First-principles data

When ZrFe4Al8 in I4/mmm (at 5 GPa) is calculated with r²SCAN, the net spin moment is 0.46 μ_B/atom.

When monoclinic La3Sn4Ge2 in C2/m is calculated with MACE-MPA-0 (machine-learned potential), the polycrystalline shear modulus in the Voigt-Reuss-Hill approximation is 21.08 GPa, the VRH Young's modulus is 55.93 GPa, the ν_VRH is 0.327, the speed of sound (longitudinal, polycrystalline) is 3.465 km s⁻¹, the shear sound speed (polycrystalline) is 1.758 km s⁻¹ and the elastic-constant Debye temperature T_D is 193.1 K.

We ran HSE06 on cubic WNi7 in Fm-3m (+2.4% strain along the [111] axis, no transverse cell relaxation) and found that its calculated VBM–CBM gap is 0.00 eV.

We ran LDA on Pb3CdSe4 in Amm2 (at 2 GPa) and found that its calculated VBM–CBM gap is 0.00 eV.

When tetragonal Rb2IrBr5 in P4/mmm is calculated with MACE-MPA-0 (machine-learned potential), the frequency of the lowest Γ-point optical mode (negative values denote imaginary frequencies) is -40.02 cm^-1.

When orthorhombic CrNi3 in Pmmm (+1% (001) biaxial strain) is calculated with LDA, the calculated VBM–CBM gap is 0.00 eV.

We ran r²SCAN on TaSbO5 in Pmc21 and found that its CBM effective mass is 0.50 m_0.

We ran HSE06+D3(BJ) on 1T-Lu2CCl2 and found that its calculated lowest direct band-gap energy E_dir is 1.793 eV and its hole effective mass (harmonic mean over directions) is 0.925 m_0.

When InBN2 in R3m is calculated with PET-OMAD-S (machine-learned potential) (remark: without LO-TO splitting), the top zone-centre optical mode is 1143 cm^-1.

When SrMgSn2Se4 in Cmmm is calculated with GGA-PBEsol, the polycrystalline shear modulus in the Voigt-Reuss-Hill approximation is 26.45 GPa, the VRH Young's modulus is 68.36 GPa, the ν_VRH is 0.292, the speed of sound (longitudinal, polycrystalline) is 4.093 km s⁻¹, the shear sound speed (polycrystalline) is 2.218 km s⁻¹ and the elastic-constant Debye temperature T_D is 249.8 K.

When Be2Zn2STe3 in Pmm2 (at 2 GPa) is calculated with B1WC, the calculated lowest direct band-gap energy E_dir is 2.346 eV and the median optical transition energy is 6.032 eV.

We ran r²SCAN on Ca4Mn3Zn in Pmm2 and found that its mean density of states in a window of roughly ±0.2 eV centred on E_F is 0.814 states/eV per atom, its near-E_F spin polarization is -24.08 % and its largest local magnetic moment (spin contribution) is 4.116 μB.

We ran MS-PBEl on monoclinic NbMo2S4 in C2/m and found that its mean density of states in a window of roughly ±0.2 eV centred on E_F is 0.348 states/eV per atom.

We ran HSE06 on orthorhombic Ta3Ti2W3 in Immm (+0.8% uniaxial deformation along [001]) and found that its mean density of states in a window of roughly ±0.2 eV centred on E_F is 0.672 states/eV per atom, its strain energy per atom is 0.700 meV/atom and its applied uniaxial stress (σ > 0 for tension) is 1.794 GPa.

When hexagonal WAu5 in P-62m is calculated with PET-OMat-S (machine-learned potential), the K_0 is 166 GPa.

We ran PET-MAD-S 1.6 (machine-learned potential) on BaSrNiSbO6 in F-43m and found that its atomic volume is 12.5 Å³ per atom.

We ran PET-MAD-S 1.6 (machine-learned potential) on orthorhombic Au6CdBi in Pmm2 and found that its K_0 is 111 GPa.

In the lab, NbS2 (phase not stated) shows a formation enthalpy of -356 kJ/mol (298.15 K). We ran SevenNet-l3i5 (machine-learned potential) on monoclinic NbS2 in C2/m (remark: doubtful: it includes the strain energy of another functional's geometry) and found that its formation energy from the elements is -0.97 eV per atom.

We ran r²SCAN on tetragonal Y4Rh3Pt in P4/mmm (+2% (110) biaxial strain) and found that its mean density of states in a window of roughly ±0.2 eV centred on E_F is 0.489 states/eV per atom and its ⟨σ_∥⟩ (tension positive) is 3.464 GPa.

When monoclinic Zr4RuSi4 in C2/m is calculated with PET-OMat-S (machine-learned potential), the frequency of the lowest Γ-point optical mode (negative values denote imaginary frequencies) is 128.1 cm^-1.

We ran MACE-MPA-0 (machine-learned potential) on Mg2ScBiO6 in R3 and found that its frequency of the lowest Γ-point optical mode (negative values denote imaginary frequencies) is 173.7 cm^-1.

We ran SOGGA on orthorhombic ordered Mg0.25Cd0.75Se0.75Te0.25 in Pmm2 and found that its mean density of states in a window of roughly ±0.2 eV centred on E_F is 0.199 states/eV per atom.

When Zn2AlNSe2 in Cmc21 is calculated with PBEsol+D3(BJ), the formation energy from the elements is -0.73 eV per atom.

We ran r²SCAN on Co3Al3Si in R-3m and found that its elastic constant C13 is 83.90 GPa, its elastic constant C33 is 327.9 GPa, its elastic constant C44 is 93.27 GPa, its largest local magnetic moment (spin contribution) is 0.497 μB, its ν_VRH is 0.250 and its speed of sound (longitudinal, polycrystalline) is 7.539 km s⁻¹.